DFT results

formula; space group; method; result
tetragonal Cs3RuOF5; I4mm; DFT-r2SCAN; "mean Bader basin volume (Cs) 35.6 Å³; mean Bader basin volume (Ru) 11.1 Å³; mean Bader basin volume (O) 17.4 Å³; mean Bader basin volume (F) 16.1 Å³"
orthorhombic La2SiO4Te; Pbcm; DFT-r2SCAN; "hole mass (along b) 0.37 m_e; hole mass (along a) 4.9 m_e; hole mass (along c) 6.0 m_e"
V12NiAl3; Pmmm; DFT-r2SCAN; energy of formation -0.17 eV per atom
monoclinic AuAlS2; C2/c; r2SCAN+rVV10; "hole density of states mass 1.7 m_e; effective density of valence states at 300 K 5.5e+19 per cm³; distance to the next valence band 0.59 eV"
monoclinic Bi4ZnO9; P2/c; DFT-r2SCAN; "hole mass (along b) 2.8 m_e; hole mass (at 12° from [101]) 4.6 m_e; hole mass (at 10° from [10−1]) 17 m_e"
K3Ca2PdO6; C2/m; DFT-r2SCAN; site moments (Pd) 0.31 μB
tetragonal MgHg2CdTe4; I-42m; DFT-HSE06; computed band gap 1.11 eV
C3H11MnNO8P2; P-1; r2SCAN+U+rVV10 shifted to the HSE06 gap; "onset of direct absorption at 1 per μm 6.50 eV; computed onset above band gap 0.97 eV; onset of direct absorption at 10 per μm 8.01 eV; direct absorption at 589 nm 0.00 per μm; efficiency of an ideal solar cell 0.5 μm thick by direct absorption 0.0 %"